Crystal & Symmetry & Theory & Remark & Enthalpy of mixing ΔH$_{mix}$ from the P4/mmm end members Mn$_2$RuAl$_3$ and Mn$_2$RuGa$_3$ [meV/atom] \\
\hline
Mn$_4$Ru$_2$Al$_3$Ga$_3$ & I4/mmm & r2SCAN meta-GGA & doubtful: the cell and its end members may not have kept one structure & 6.329 \\